MEAM (force field) run on Pd8Al [I4/mmm], (0 0 1) surface, d_slab = 5.8 Å finished: surface energy per unit area = 1.75 J/m^2
PET-OMat-S (machine-learned potential) run on Y6In5Ga [Cmmm] (remark: without LO-TO splitting) finished: highest optical phonon frequency at Γ = 174 cm⁻¹